DFT results

HSE06+D3(BJ) gives ordered GaSe$_{0.375}$S$_{0.625}$ in P1 a calculated widest band gap in the vicinity of the Fermi level of 1.989 eV and a calculated E$_{gap}$ (HOMO-LUMO) of 1.989 eV. DFT-LDA gives the (100) ordered Ge$_{0.25}$Si$_{0.75}$ surface in P$\bar{4}$m2 (13.6 Å film, hydrogen-capped) a conduction band minimum below the vacuum level of 3.58 eV. SG4 gives a Cu-on-Rh substitution in CoRh$_4$V$_4$ in I4/mmm (1 in 12) a DOS near E$_F$ (about ±0.4 eV) of 1.115 states/eV per atom. r2SCAN meta-GGA predicts that Ta3Nb4N7 in Amm2 has a lattice constant a of 2.880 Å, a b of 2.946 Å and a c of 35.73 Å. r2SCAN meta-GGA gives the (110) surface of MgLa2Al in Fm-3m (8.1 Å film) (remark: doubtful) a DOS near E$_F$ (about ±0.2 eV) of 0.889 states/eV per atom. r2SCAN+SOC predicts that a sheet of WZrPdSe$_6$ has a DOS near E$_F$ (about ±0.4 eV) of 0.252 states/eV per atom. r2SCAN+rVV10 predicts that a Ge-on-As substitution in CoAsO$_4$ in Pnc2 (1 in 4) has a total magnetic moment per cell of 1 Bohr magnetons and a maximum site-projected spin moment of 0.373 Bohr magnetons. r2SCAN+SOC predicts that a neutral Ti vacancy in TiNb2 in I4/mmm (27-atom cell) has a DOS near E$_F$ (about ±0.4 eV) of 1.405 states/eV per atom. HISS predicts that a neutral Al-on-C antisite in AlNbCN in P3m1 (36-atom cell) has a DOS near E$_F$ (about ±0.4 eV) of 0.249 states/eV per atom. HSE06 hybrid DFT predicts that the (110) Pt$_2$YBa surface in P4/mmm (7.5 Å film) has a calculated bandgap of 0.00 eV. HSE06 hybrid DFT gives the (100) Ga$_2$Nb$_2$Hf surface in P4/mbm (17.5 Å film) a workfunction of 3.92 eV. HSE06 hybrid DFT predicts that P substituting for S (6-fold site) in RbKAu2S2 in Amm2 (1 in 8) has a lattice constant a of 6.981 Å, a b of 6.592 Å, a c of 7.989 Å, a mean distance between the dopant and its 2 nearest neighbours of 2.298 Å and a relative change in mean atomic volume of 0.580 %. SCAN+rVV10 gives InRh$_3$Mg$_3$ in R$\bar{3}$m (remark: doubtful: it includes the strain energy of another functional's geometry) a formation energy of -0.55 eV atom⁻¹. HISS predicts that Sc$_6$YSe$_7$S in P$\bar{4}$m2 (middle pair) (remark: doubtful: it includes the strain energy of another functional's geometry) has a binding energy E$_b$ of the defect pair (negative for attraction) of 0.509 eV. HSE06 hybrid DFT gives a Sb-on-Ge substitution (site 1 of 5) in Sn$_3$Si$_5$C$_3$Ge$_5$ in Pm (1 in 10) a substitution energy of 1.15 eV. SOGGA predicts that a Ba-on-Sr substitution in Pd$_6$Sr$_2$BSi in R$\bar{3}$m (1 in 8) has a substitution energy of 0.25 eV. HISS+SOC gives the (110) surface of half-Heusler TiIrAs in F-43m (4.2 Å film) an ionization potential of 4.28 eV. r2SCAN meta-GGA gives the (001) CuPd$_8$Si$_2$ surface in Immm (5.7 Å film) a surface energy σ of 1.54 J/m^2. DFT (PBEsol) gives the (100) Ag$_8$As surface in I4/mmm (17.3 Å film) a surface energy σ of 1.14 J/m^2. GFN1-xTB (tight binding) predicts that a Bi-on-Nb substitution (6-fold site) in ordered NbWS$_{3.5}$Te$_{0.5}$ in Cm (1 in 8) (remark: doubtful: the cells may differ in a second way, such as a distortion that only some of them made, so their differences needn't come from the stated change) has a DOS near E$_F$ (about ±0.4 eV) of 0.567 states/eV per atom. HSE06 hybrid DFT gives the (010) Ga$_2$InN$_2$As surface in Imm2 (5.4 Å film) a surface energy σ of 0.96 J/m^2. r2SCAN meta-GGA predicts that Ni$_2$Pt$_5$Co$_2$Fe in P2/m has a DOS near E$_F$ (about ±0.2 eV) of 0.769 states/eV per atom, a spin polarisation near the Fermi level of -59.17 % and a maximum site-projected spin moment of 3.368 Bohr magnetons. B3LYP gives ordered Sr$_{0.75}$Ca$_{0.25}$HfO$_3$ in Pm a calculated widest band gap in the vicinity of the Fermi level of 6.180 eV and a calculated E$_{gap}$ (HOMO-LUMO) of 6.180 eV. WC gives the (010) Ga$_2$Ba$_3$Ge$_2$ surface in Immm (7.5 Å film) (remark: doubtful: it includes the strain energy of another functional's geometry) a surface energy σ of 0.99 J/m^2.